Formula, Space group, System, Method, Remark, Volumetric strain based on volume per atom [%]
YB6, Pm-3m, "Re on the Y site, 1/8 substitution", r2SCAN, -, 0.484
InAl5, P4/mmm, "Ge on the Al site (site 1 of 3), 1/20 substitution", r2SCAN, -, 0.322
BaNi4O8, R-3m, "Be on the O site (site 1 of 2), 1/16 substitution", r2SCAN, -, 0.093
rhombohedral graphite (C), R-3m, "Se substitutional, 1/50 substitution", r²SCAN+rVV10, "doubtful: the k-mesh, or the interpolation on it, may be too coarse", 6.813